Calculated properties

Calculations on EuGdMg2 (P4/mmm, #123) with r2SCAN meta-GGA yield a mean Bader atomic volume of europium of 27.9 Å³, a mean Bader atomic volume of gadolinium of 30.1 Å³ and a mean Bader atomic volume of magnesium of 31.5 Å³.

Calculations on SrInSn (P-6m2) with r2SCAN meta-GGA yield a mean Bader atomic volume of strontium of 22.4 Å³, a mean Bader atomic volume of indium of 34.7 Å³ and a mean Bader atomic volume of tin of 39.5 Å³.

With r2SCAN meta-GGA, we obtain for LaScGe (P4/nmm) a mean Bader atomic volume of lanthanum of 27.6 Å³, a mean Bader atomic volume of scandium of 14.3 Å³ and a mean Bader atomic volume of germanium of 36.0 Å³.

With r2SCAN meta-GGA, we obtain for Hf4AuGaN2 (P-6m2, #187) a mean Bader atomic volume of hafnium of 13.4 Å³, a mean Bader atomic volume of gold of 25.1 Å³, a mean Bader atomic volume of gallium of 22.3 Å³ and a mean Bader atomic volume of nitrogen of 11.9 Å³.

With r2SCAN meta-GGA, we obtain for HfMnNi6 (P4/mmm) a mean Bader atomic volume of hafnium of 11.8 Å³, a mean Bader atomic volume of manganese of 10.3 Å³ and a mean Bader atomic volume of nickel of 12.3 Å³.

Calculations on RaYbAgS3 (C2/m, #12) with r2SCAN meta-GGA yield a mean Bader atomic volume of silver of 21.0 Å³, a mean Bader atomic volume of radium of 29.5 Å³, a mean Bader atomic volume of ytterbium of 15.0 Å³ and a mean Bader atomic volume of sulfur of 28.6 Å³.

With r2SCAN+rVV10, we obtain for Rb3K3SnI8 (R-3m) a mean Bader atomic volume of rubidium of 30.3 Å³, a mean Bader atomic volume of potassium of 23.1 Å³, a mean Bader atomic volume of tin of 25.9 Å³ and a mean Bader atomic volume of iodine of 59.2 Å³.

With r2SCAN+rVV10, we obtain for LiScUSe4 (Imma) a mean Bader atomic volume of lithium of 4.2 Å³, a mean Bader atomic volume of scandium of 10.8 Å³, a mean Bader atomic volume of uranium of 20.8 Å³ and a mean Bader atomic volume of selenium of 37.1 Å³.

Calculations on Y5GeBi4 (I4/m) with r2SCAN+rVV10 yield a mean Bader atomic volume of yttrium of 17.3 Å³, a mean Bader atomic volume of germanium of 38.4 Å³ and a mean Bader atomic volume of bismuth of 43.6 Å³.

Calculations on Rh6GeB3 (P21/m, #11) with r2SCAN meta-GGA yield a mean Bader atomic volume of rhodium of 14.9 Å³, a mean Bader atomic volume of germanium of 12.8 Å³ and a mean Bader atomic volume of boron of 6.6 Å³.

Calculations on In3GaBi4 (P-43m, #215) with r2SCAN+rVV10 yield a mean Bader atomic volume of indium of 27.0 Å³, a mean Bader atomic volume of gallium of 23.5 Å³ and a mean Bader atomic volume of bismuth of 38.6 Å³.

Calculations on Ca2Cu(Te2O4F2)(TeO3)2 (P-1, #2) with r2SCAN+U yield a mean Bader atomic volume of calcium of 11.9 Å³, a mean Bader atomic volume of copper of 12.4 Å³, a mean Bader atomic volume of tellurium of 21.4 Å³, a mean Bader atomic volume of oxygen of 15.2 Å³ and a mean Bader atomic volume of fluorine of 18.3 Å³.